Computed values

4H-SiC, vacancy–F defect pair (Va_Si–F_i), 4H polytype, charge 0, spin 3/2, on the hexagonal site of Si, about Cs symmetry, nucleus: C with 4 Si at 1.87 to 1.89 Å, 2.87 Å from the atom with the most spin, mean of 3 alike / PBEsol on HSE06 geometries (remark: a state with opposed spins is lower; not HSE06's ground state) / A_iso(¹³C): 5.59 MHz / dipolar part of the ¹³C hyperfine interaction, (A∥ − A_iso)/2: 1.47 MHz / spin density integrated over the atom's Voronoi cell: 0.041 electrons
cubic C (Fd-3m), substitutional F dopant, charge +2, spin 1/2, about C3v symmetry, nucleus: C with 3 C at 1.47 to 1.48 Å, with the most spin, mean of 3 alike / PBEsol on HSE06 geometries / A_iso(¹³C): 30.0 MHz / dipolar part of the ¹³C hyperfine interaction, (A∥ − A_iso)/2: 25.3 MHz / spin density integrated over the atom's Voronoi cell: 0.207 electrons